Pd<sub>7</sub>Sc<sub>2</sub>Nb<sub>12</sub>Mo<sub>8</sub>Se<sub>8</sub>S<sub>32</sub>(0001) surface (No. 160), slab: large | BEEF-vdW, on RPBE's structures | O adsorption energy (BEEF-vdW) 2.52 eV | adsorption energy ΔE<sub>ads</sub> of OOH calculated with the BEEF-vdW functional 3.76 eV | oxygen adsorption energy minus OOH adsorption energy calculated with the BEEF-vdW functional -1.24 eV
La2O2Se (P-3m1) | DFT-r2SCAN | shear modulus G 50 GPa | Young's modulus E 129 GPa
scandium titanium nitride ScTiN<sub>2</sub> (No. 166) | DFT-r2SCAN | atomic volume 10.3 Å³/atom
niobium technetium oxide NbTcO<sub>4</sub> (No. 60), (101)-oriented surface | DFT-r2SCAN | vacuum work function 4.76 eV
CsUV3O11 (P-1) | DFT-r2SCAN | net spin moment 0.00 Bohr magnetons per atom
K2NiF4-type calcium orthogermanate | r²SCAN+rVV10 | bulk modulus B<sub>0</sub> 160 GPa
barium tantalum oxide Ba<sub>7</sub>Ta<sub>8</sub>O<sub>24</sub> (No. 139) | DFT-r2SCAN | shear modulus G 107 GPa | Young's modulus E 273 GPa
Cs<sub>2</sub>Na<sub>2</sub>SnSi<sub>11</sub>As<sub>10</sub>P<sub>2</sub> (No. 6) | DFT-HSE06 | calculated lowest direct bandgap 1.99 eV
GeRu<sub>3</sub>Te<sub>2</sub>(0001) surface (No. 194), slab: large | RPBE | hydrogen adsorption energy calculated with the RPBE functional 0.39 eV | E<sub>ads</sub> of OOH (RPBE) 4.29 eV | DFT-RPBE adsorption energy of atomic hydrogen minus that of OOH -3.90 eV
Heusler Ru2HfSn (Fm-3m), (110) surface | r²SCAN+rVV10 | surface energy 2.51 J/m^2
Cs14O3Te2 (R-3m) | r²SCAN+rVV10 | atomic volume 58.6 Å³/atom
Dy6Ni16Be7 (Fm-3m) | DFT-r2SCAN | density 8.71 g/cc | E<sub>hull</sub> (compound itself excluded from the hull) 102 meV atom⁻¹ | DOS at E<sub>F</sub> 0.43 per eV per atom
RuPt4Ga2 (Ibam) | DFT-r2SCAN | E<sub>form</sub> -0.33 eV atom⁻¹
magnesium iron oxide MgFe<sub>5</sub>O<sub>9</sub> (No. 2) | DFT-HSE06 | net spin moment 0.00 Bohr magnetons per atom
Cd2SeS (P213) | DFT-HSE06 | calculated lowest direct bandgap 1.11 eV | calculated band-gap energy (incl. SOC) 1.03 eV
Ag<sub>15</sub>Al<sub>8</sub>B<sub>8</sub>Se<sub>32</sub>Br (No. 3) | r²SCANh | calculated E<sub>gap</sub> 1.68 eV
iron aluminum chromium oxide FeAlCr<sub>2</sub>O<sub>6</sub> (No. 146) | DFT-HSE06 | site magnetic moment (max.) 3.95 μB | magnetization 0.00 T | E(lowest non-FM order) − E(FM) -93 meV per magnetic atom
double perovskite Ba<sub>2</sub>ScTaO<sub>6</sub> (No. 225) | DFT-r2SCAN | density 7.09 g/cc | E<sub>hull</sub> (compound itself excluded from the hull) -103 meV atom⁻¹ | energy of cohesion 6.81 eV atom⁻¹
Ni<sub>3</sub>Ga<sub>2</sub>GeSi<sub>3</sub> (No. 8) | DFT-r2SCAN | E<sub>form</sub> -0.33 eV atom⁻¹
Ni5Al4As2 (P-3m1), (0001) surface, no spin | DFT-r2SCAN | vacuum work function 4.87 eV
intermetallic CrFe<sub>2</sub>(02-21) surface (No. 164) | DFT-r2SCAN | surface energy 2.49 J/m^2
Ba3Ge2Bi3(OH)3 (C2/m) | r²SCAN+rVV10 | net spin moment 0.00 Bohr magnetons per atom
ordered Mg<sub>0.75</sub>Cd<sub>0.25</sub>Se (No. 121) | DFT-HSE06 | calculated lowest direct bandgap 3.08 eV
Gd<sub>2</sub>Pd<sub>2</sub>O<sub>7</sub> pyrochlore | DFT-HSE06 | calculated lowest direct bandgap 2.98 eV | density 8.03 g/cc | E<sub>hull</sub> (compound itself excluded from the hull) -43 meV atom⁻¹
strontium yttrium zirconium nitride SrY<sub>2</sub>Zr<sub>6</sub>N<sub>9</sub> (No. 164) | DFT-r2SCAN | shear modulus G 150 GPa | Young's modulus E 364 GPa
titanium nickel germanide TiNiGe (No. 62) | DFT-r2SCAN | E<sub>form</sub> -0.70 eV atom⁻¹
LaAcCoAlO<sub>6</sub> (No. 131) | DFT-r2SCAN | bulk modulus B<sub>0</sub> 210 GPa
BaAc<sub>5</sub>Sb<sub>2</sub>Te<sub>3</sub>S (No. 123) | r²SCAN+rVV10 | E<sub>form</sub> -1.80 eV atom⁻¹
palladium titanium telluride PdTi<sub>4</sub>Te<sub>8</sub> (No. 12) | DFT-r2SCAN | density 6.47 g/cc | E<sub>hull</sub> (compound itself excluded from the hull) 17 meV atom⁻¹ | energy of cohesion 3.93 eV atom⁻¹ | DOS at E<sub>F</sub> 0.41 per eV per atom
NbNF (No. 123) | r²SCAN+rVV10 | net spin moment 0.00 Bohr magnetons per atom
calcium molybdenum arsenide Ca<sub>2</sub>Mo<sub>3</sub>As<sub>3</sub> (No. 187) | DFT-r2SCAN | net spin moment 0.00 Bohr magnetons per atom
Mg4Cd4Zn7GeSe16 (P1) | HSEsol | atomic volume 24.9 Å³/atom